Computed values

Within DFT (PBEsol), BeSe (beryllium selenide) (P42/mnm, #136) is found to have a G_Hill of 35.26 GPa, an E_Hill of 91.04 GPa, a C11 of 102.5 GPa, a C12 of 59.17 GPa and a C13 of 44.45 GPa.

AlHg2AgSe3S (Cm, #8) was studied in evGW@r2SCAN, where its calculated energy gap equals 0.99 eV.

ZnAuRuZr (Pmmm, #47) (at the lattice parameters of ZrRuRhZn) was studied in DFT (PBEsol), where its density of states N(E) averaged over approximately EF ± 0.2 eV equals 0.733 states/eV per atom, its ⟨vF⟩ equals 3.339 10⁵ m/s, its ħω_p (directional average) equals 4.778 eV and its ρ × λ (directional average) equals 9.690 10⁻¹⁶ Ω m².

Al6Zr2Sc (P6/mmm, #191) was studied in PET-OMat-S (machine-learned potential), where its C44 equals 76.49 GPa, its Hill-averaged Poisson ratio equals 0.234, its polycrystalline P-wave velocity equals 6.816 km/s, its transverse sound velocity vt of the polycrystalline aggregate equals 4.018 km/s and its θD from the mean sound velocity equals 503.9 K.